* Y2Pd9Pt [P4/mmm]: r2SCAN meta-GGA calculated band gap including spin-orbit coupling 0.00 eV
* tetragonal V7Ni [I4/mmm]: r2SCAN meta-GGA site-averaged Ni spin moment ms in atom-centred spheres 0.18 Bohr magnetons
* NaBiMoO4(SO4) [I-4]: r2SCAN shifted to the HSE06 gap + SOC refractive index perpendicular to the c axis at 589 nm 2.14, refractive index at 589 nm for light polarized along c 2.16
* monoclinic Ag2I2Cl5 [C2/m]: r2SCAN+rVV10 silver electric field gradient (Vzz) 2.20 ×10²¹ V/m², η of the EFG at Ag 0.54, iodine electric field gradient (Vzz) 155 ×10²¹ V/m², η of the EFG at I 0.37, magnitude of the I quadrupole coupling constant 2584 MHz, highest nuclear quadrupole resonance frequency of iodine 756 MHz
* orthorhombic Cr2Fe3Al3 [Immm]: r2SCAN meta-GGA Cr 3d partial density of states at the Fermi level per eV per Cr atom 0.46, Fe 3d partial density of states at the Fermi level per eV per Fe atom 0.91, Al 3p partial density of states at the Fermi level per eV per Al atom 0.096
* orthorhombic Sc3HfAs4 [Cmmm]: r2SCAN meta-GGA second-order elastic constant C44 54.5 GPa, second-order elastic constant C55 98.3 GPa, second-order elastic constant C66 54.5 GPa
* monoclinic KFe3(CO3)4 [C2]: r2SCAN+U maximum spin moment within an atomic sphere 4.00 Bohr magnetons
* inverse Heusler Fe2NiSi: r2SCAN meta-GGA shear modulus 94.2 GPa, Young's modulus 246 GPa, Poisson's ratio ν 0.31, calculated density 7.41 g cm⁻³, bulk modulus (K) 211 GPa, universal anisotropy index A^U 1.4
* orthorhombic Ba4(CN2)N2 [Pnma]: r2SCAN meta-GGA energy separation ΔE to the next valence band 0.00 eV
* tetragonal Y5ZrCu4 [P4/mmm]: r2SCAN meta-GGA total magnetic moment per atom 0.00 Bohr magnetons per atom
* monoclinic Nb9O21(PO4) [C2]: r2SCAN meta-GGA ratio of bulk to shear moduli (K/G) 2.20, speed of sound (longitudinal) 7.78 km s⁻¹, shear wave velocity 4.14 km s⁻¹, average speed of sound 4.62 km s⁻¹, T_Debye 579 K, minimum lattice thermal conductivity κ_min 1.6 W/mK
* Tutton salt Cs2Zn(SO4)2·6H2O: r2SCAN meta-GGA cell volume per atom 11.7 Å³/atom
* tetragonal Ti4Fe3Rh [P4/mmm]: r2SCAN meta-GGA total magnetic moment per atom 0.13 Bohr magnetons per atom
* rhombohedral Mg2SBr2 [R-3m]: r2SCAN+rVV10 average electron effective mass 0.54 mₑ
* triclinic ZnPO3F [P-1]: r2SCAN meta-GGA ratio of bulk to shear moduli (K/G) 1.84, speed of sound (longitudinal) 3.84 km s⁻¹, shear wave velocity 2.16 km s⁻¹, average speed of sound 2.40 km s⁻¹, T_Debye 298 K, minimum lattice thermal conductivity κ_min 0.79 W/mK
* rhombohedral Zr2V3Al [R-3m]: r2SCAN meta-GGA ⟨V_Bader⟩(Zr) 17.0 Å3, ⟨V_Bader⟩(V) 17.2 Å3, ⟨V_Bader⟩(Al) 19.3 Å3
* hexagonal ScMg2 [P6/mmm]: r2SCAN meta-GGA m(Sc) 0.30 Bohr magnetons
* BaEuI2Br2 [P2/c]: r2SCAN+rVV10 Eu spin moment magnitude (with SOC) 6.88 Bohr magnetons, net spin moment μS from a spin-orbit calculation 6.98 μB per formula unit
* MgPd5P [P4/mmm]: r2SCAN meta-GGA unscreened free-carrier plasma energy ħω_p 4.21 eV, lowest principal unscreened plasma frequency 3.94 eV, lowest volume plasmon energy Ep 17.25 eV, plasmonic figure of merit −ε′/ε″ at 633 nm 0.18, αs (opaque sample) 40 %, VLT (10 nm film) 20 %
* LiBiNpS4 [Imma]: r2SCAN+rVV10 electron effective mass along [010] 5.4 mₑ, c-axis electron effective mass 12 mₑ, electron effective mass me* along the a direction 24 mₑ
* C4H2ClN3O2 [Pna21]: r2SCAN+rVV10 energy separation ΔE to the next valence band 0.00 eV
* orthorhombic GaOCl (gallium oxide chloride) [Pmmn]: r2SCAN+rVV10 calculated band gap Eg 4.51 eV
* La4SnBi2Te [I-4m2]: r2SCAN+rVV10 interband ε2 at 3 eV 11, interband ε2 at 5 eV 8.1
* tetragonal Rb2FeSbF6 [I4/mmm]: HSE06 hybrid DFT calculated min. direct gap 2.10 eV, calculated band gap including spin-orbit coupling 2.06 eV
* orthorhombic Cs2MnTiTe4 [Fddd]: r2SCAN+rVV10 net magnetization 0.18 T
* monoclinic Y6AuSe3S2 [C2/m]: r2SCAN meta-GGA real part of the dielectric function at 633 nm -4.5, Im(ε) at 633 nm 9.3
* Sr3Pt8In [R3m]: r2SCAN meta-GGA enthalpy of formation -0.83 eV per atom
* orthorhombic Ba5Bi3O11 [Amm2]: r2SCAN meta-GGA Ba 5p orbital occupancy per atom 5.9, Ba 5p-band center vs. EF (occupied states) -13.09 eV, Bi 6s orbital occupancy per atom 1.4, Bi 6s-band center vs. EF (occupied states) -9.39 eV, Bi 6p orbital occupancy per atom 1.2, Bi 6p-band center vs. EF (occupied states) -5.13 eV
* monoclinic Ba2WF8 [C2/m]: r2SCAN+U effective mass of holes at 2° to the c-axis 7.2 mₑ
* cubic Zn3BeSe4 [P-43m]: r2SCAN meta-GGA second-order elastic constant C11 98.7 GPa, second-order elastic constant C12 53.3 GPa, second-order elastic constant C44 46.3 GPa
* orthorhombic KB3H8 (potassium octahydridotriborate) [Cmcm]: r2SCAN meta-GGA calculated density 1.14 g cm⁻³
* cubic VFe4Sn [F-43m]: r2SCAN meta-GGA nearest-neighbour spacing d(Fe–Fe) 2.45 Å, shortest Fe–Sn distance 2.88 Å, shortest V–Fe distance 2.88 Å